compound, system, theory, remark, result
"clean NiSi(010) (Pnma setting, b the shortest axis)", "surface Ni atom (bonded to 6 Si, and to Zn of the adsorbate; 1.4 Å below the adsorbate-free surface's top heavy atom) beside reacted ZnEt2 (split into C2H5Zn (on Ni and Si) and C2H5 (on Si)), surface coverage 0.44 nm⁻²", r2SCAN ΔSCF on r2SCAN+rVV10 geometries, "its lab check passed, but had no case like this; the thin slab distorts; the surface is metastable, as it has a lower form; its calibration, in a metal, may not carry over; other products may be lower", BE(Ni 2p3/2) relative to the Fermi edge with single-line experimental calibration 853.44 eV
reaction Ir(cod)* → Ir(cyclo[CH2CH2CHCHCH2CHCHCH])* + H* on Al/Ir-terminated IrAl(110), "cod: 1,5-cyclooctadiene", harmonic transition-state theory on optB88-vdW//rev-vdW-DF2, the same calculation in rev-vdW-DF2 missed its lab check on barriers, "log10(k_f/s⁻¹) at 200 °C 2.1; log10(k_f/s⁻¹) at 300 °C 4.0; log10(k_f/s⁻¹) at 400 °C 5.3; log10 of the site-normalized backward rate constant in s⁻¹ at unit coverages, 300 °C 4.2"